{"formula": "Sc₄Pt₄BiSb₃", "sg": "P4̄3m, #215", "case": "(100)-oriented surface", "xc": "r²SCAN", "remark": "may be polar", "surface energy γ [J m⁻²]": 1.35}
{"formula": "V₃Tc₃MnRu", "sg": "R3̄m, #166", "case": "(011̄2)-oriented surface", "xc": "r2SCAN+rVV10", "surface energy γ [J m⁻²]": 3.46}